First-principles data

formula  space group  system  theory  remark  direct nonradiative multiphonon hole capture cross section at T = 450 K, initial charge state 0 [cm²]  direct multiphonon hole capture coefficient at 300 K for the defect in charge state 0 [cm³/s]  local Arrhenius activation energy of the cross-section for capturing a hole at charge 0, near 300 K [eV]
diamond cubic Si  Fd-3m  interstitial Nb, net spin 2 μB at charge +1 and 1 μB at charge 0  HSE06 + one-dimensional multiphonon theory  the carrier changes its orbital on the way; from an extrapolated curve; other routes probably dominate; such values missed their lab check badly, and real capture can be far faster  4.2e-22  3e-16  0.19